DFT results

Sr2MgRh4As3 (C222), Ru substituting for Rh (site 2 of 3), 1 in 12 | DFT (PBEsol) | DOS near E_F (about ±0.4 eV): 0.525 states/eV per atom
LiMg3Rh4Zn4 (Cm) | DFT (PBEsol) | DOS near E_F (about ±0.4 eV): 0.341 states/eV per atom | ΔE_mix vs. Amm2 MgRhZn and Amm2 LiRhZn: 11.26 meV per atom